Calculated properties

## clean (110) surface of molybdenum, band of the symmetric Co-C stretch of CH bonded to two C and Co (one mode per cell) at the reacting site after the step CoCp(CO)2 → Co(C5H5)(CO)* + CO*, A_cell = 1.1 nm²
rev-vdW-DF2 results
remark: the product may have lower forms
mean length of the bonds involved in the stretch: 2.087 Å

## alpha-quartz GeO2 (space group P3121), Hf migration by the interstitial mechanism, path: the lowest for long-range travel along one line, charge +4
hybrid DFT (HSE06) results
remark: a rival form or path lies close; not checked against measurements
activation volume for migration (positive when the barrier increases with pressure): 10.4 Å3
slope of migration energy vs. tensile biaxial strain in the (001) plane: -86 meV/%
smallest signed change in migration barrier per unit tensile strain over all orientations, uniaxial stress along [100]: -54 meV/%
maximum strain derivative of the migration barrier over orientations, uniaxial stress along [100] (tensile strain positive): -3 meV/%

## amorphous phase of In-Ga-Zn-O with 1:4:1 cation stoichiometry, Ga atom (bonded to 5 O; 3.97 Å from the defect) at interstitial H (charge -1; as a hydroxyl; nearest metals Ga at 2.5 Å, Zn at 2.5 Å, Ga at 2.5 Å, Ga at 2.5 Å and Ga at 2.7 Å)
DFT (r2SCAN) results
remark: not checked against measurements; a learned potential made the glass; metals trap two of the electrons, and in HSE06 such forms are almost never as stable as charge +1; includes a lasting rearrangement of the glass; without the cell's charged background, about 0.2 eV higher per unit of positive charge; with the core hole its sign may differ
Ga 1s binding energy shift without final-state effects, relative to the Ga average in the defect-free film: 0.17 eV
initial-state Ga 1s core-level shift (CLS) from the same atom's binding energy in the pristine structure: -0.18 eV

## single interstitial Ni atom in a-Zn2SiO4, averaged over the lowest-energy site in each cell
DFT (r2SCAN) results
remark: not checked against measurements; a learned potential made the glass; inside a band
(2+/3+) triple donor level above the valence band: -0.05 eV